We ran PBEsol on a 3-atom Co cluster on Si(110), with one H on each top Si atom (lowest form found, including any reaction with the surface) (remark: the same calculation in r2SCAN+rVV10 missed its lab check; it reacts with the surface, and a lower structure may well be missing) and found that its binding energy per atom relative to isolated adatoms (positive = bound) is 0.60 eV, its formation energy per atom with respect to bulk metal is 0.90 eV and its binding energy per atom relative to free atoms (positive = bound) is 4.92 eV.
We ran harmonic transition-state theory on optB88-vdW//rev-vdW-DF2 on the dissociation of adsorbed SiH3Cl into adsorbed SiH2Cl and H on F-covered, Si-terminated tetragonal MoSi2(112) (14.5 F nm⁻²) (periodic surface cell of 1.24 square nanometres) (remark: the same calculation in rev-vdW-DF2 missed its lab check on clean surfaces' barriers; the surface itself rearranges; the layer has a lower arrangement that the search missed; the layer rearranges into a higher form than its reference, and a lower one may exist; may include a further rebuilding of the surface) and found that its log10 of the forward rate constant in s⁻¹ at 200 °C is -2.7, its log10 of the forward rate constant in s⁻¹ at 300 °C is -0.1 and its log10 of the forward rate constant in s⁻¹ at 400 °C is 1.7.
When a Ga atom (bonded to 5 O; 3.93 Å from the defect) at an O vacancy (charge 0; the missing O was bonded to 3 Ga; nearest metals Ga at 1.4 Å, Ga at 1.5 Å, Ga at 2.1 Å, Ga at 3.2 Å and Ga at 3.3 Å) in amorphous Ga-Zn oxide (Ga:Zn = 5:1) is calculated with r²SCAN (remark: such values missed their lab check; a learned potential made the glass), the ⁷¹Ga quadrupolar coupling constant C_Q is 13.2 MHz and the ηQ is 0.57.
When the reaction Hf(OtBu)4 → C16H35HfO4* + H* (by C-H scission; Hf(OtBu)4 = tetrakis(tert-butoxo)hafnium) at a full inhibitor layer of acetic acid (bound by AcOH → C2H3O2* + ½ H2; 7.6 per nm²), less one molecule per cell, on clean Ru(0001) surface (in-plane cell area 1.57 nm², pressure of the gas 10 Pa) is calculated with transition-state theory on rev-vdW-DF2//r²SCAN+rVV10 (remark: not checked against measurements; with estimated vibrations), the activation energy for reaction out of the adsorbed state from the Arrhenius equation at 250 °C is 1.99 eV, the log10 of the rate constant from the adsorbed state in s⁻¹ at 250 °C is -7.8, the base-10 logarithm of the reverse rate coefficient in s⁻¹ at 250 °C is 8.9 and the log10 γ (γ = reaction probability per collision) at 250 °C is -23.8.
We ran PBEsol on P21/c ZrO2 with 3.12% of the cations replaced by Pb, charge-balanced by O vacancies at 1.56% site concentration (fully relaxed Zr31PbO63 supercell, one special quasi-random structure) (remark: not checked against measurements) and found that its pseudocubic lattice parameter, shortest axis is 5.121 angstrom, its intermediate edge length of the pseudocubic cell is 5.233 angstrom and its largest of the three pseudocubic cell lengths is 5.293 angstrom.
We ran RPBE-D3//r²SCAN+rVV10 on SF6 on clean α-Al2O3(0001) (non-dissociative adsorption, θ = 0.73 nm⁻²) (remark: not checked against measurements) and found that its adsorption energy E_ads (negative = exothermic) is -0.29 eV.
When SrZrO3 perovskite ((001) thin film at a biaxial misfit strain of +3%, Pnma symmetry) is calculated with r²SCAN+rVV10 (remark: not checked against measurements), the fraction of O character at the top of the valence band is 0.96, the Zr character of the CBM is 0.84, the Sr character of the CBM is 0.10 and the O character of the CBM is 0.06.
When substitutional Fe on the Zr site in monoclinic ZrO2 [P21/c] (charge -1, spin 5/2, about C1 symmetry, nucleus: O with 3 Zr at 2.12 to 2.20 Å and 1 Fe at 2.34 Å, 2.34 Å from the atom with the most spin) is calculated with r²SCAN on HSE06 geometries, the CQ(¹⁷O) is -1.20 MHz and the net spin within the atom's Voronoi cell is 0.047 electrons.
When the reaction SiH2Cl2(g) → SiH2Cl* + Cl* (dissociative adsorption) at two bonded surface atoms (bare Ge and bare Ge) on otherwise hydrogen-covered silicon (110) surface (1.25 nm² simulation cell) is calculated with transition-state theory on HSE06-D3(BJ)//r²SCAN+rVV10 with a CCSD(T) cluster correction (remark: r2SCAN+rVV10 missed its lab check on barriers), the log10 of the rate constant in s⁻¹ from the adsorbed state at 800 °C is 9.5 and the log10 of the rate constant in s⁻¹ from the adsorbed state at 1000 °C is 9.8.
When CoCp2 adsorbed on bare Co(0001) (non-dissociative adsorption, θ = 1.19 nm⁻²) is calculated with rev-vdW-DF2 (remark: partly dissociated, with a bond stretched by over 18%; at best metastable, as a reacted form is lower in r2SCAN+rVV10), the minimum Co–Co bond length, adsorbate to surface is 2.25 angstrom.
We ran PBEsol ΔSCF on r²SCAN+rVV10 geometries on a surface Ir atom (bonded to 9 Ir, and to C of the adsorbate; 1.2 Å below the adsorbate-free surface's top heavy atom) beside intact adsorbed pyrrole on Ir(111) with one fcc-bound O atom per four top-layer Ir atoms (2×2 periodicity) (areal coverage of 0.98 per square nanometer) (remark: its lab check passed, but had no case like this; a bond of the surface opens) and found that its Ir 4f7/2 core-level binding energy relative to EF (calibrated against one experimental peak) is 60.67 eV and its Ir 4f7/2 core-level shift with respect to the substrate line is -0.13 eV.
We ran r²SCAN on substitutional Hg on the Hf site in monoclinic HfO2 (N↑ − N↓ equivalent to 1 μB at q = -3 and 0 μB at q = -4, higher-lying local minimum at q = -4) (remark: one charge is never the lowest (negative U); such values missed their lab check) and found that its structural relaxation energy of the q = -3 state from the atomic positions of the q = -4 state is 1.79 eV.
When the reaction nPrCOOH → C4H7O* + O* + H* (in which further bonds part too; nPrCOOH = butanoic acid) on clean W(110) surface (in-plane cell area 1.13 nm², pressure of the gas 10 Pa) is calculated with transition-state theory on r²SCAN+rVV10 (remark: this method missed its lab check on sticking probabilities; other bonds change too; with estimated vibrations), the base-10 logarithm of the reverse rate coefficient in s⁻¹ at 250 °C is -20.7.
We ran PBEsol on r²SCAN+rVV10 geometries on Fe substituting for Al at the 180° domain wall on (21-30) in wurtzite AlN (kinked IDB*, kink spacing 2½ cells, migrating by kink motion, charge state 0, one defect per 82 Å² of wall) (remark: not checked against measurements) and found that its energy barrier for the DW to step through the point defect, easy direction of motion is 0.848 eV, its barrier to the wall stepping through the defect in the less favourable direction is 0.851 eV, its Ea for domain-wall motion past the defect (overall, easy direction) is 1.005 eV, its overall activation energy for the domain wall to cross the defect, harder direction is 1.031 eV and its barrier to domain-wall motion in the defect-free reference, same wall area is 0.940 eV.
When wurtzite GaN:Hf with 18.8% cation-site substitution and 6.25% of cation sites vacant for charge compensation (fully relaxed Ga36Hf9N48 supercell, one special quasi-random structure) is calculated with HSE06 (remark: this method missed its lab check), the calculated band gap (counting any defect levels) is 2.1 eV.
We ran optB88-vdW//rev-vdW-DF2 on C2H2* → CHC* + H* on the Ni/Si-terminated NiSi(010) surface (lattice parameters b < a < c) (remark: the same calculation in rev-vdW-DF2 missed its lab check) and found that its reaction barrier measured from the adsorbed reactant is 1.54 eV and its TS energy vs. gas-phase reactant is -1.14 eV.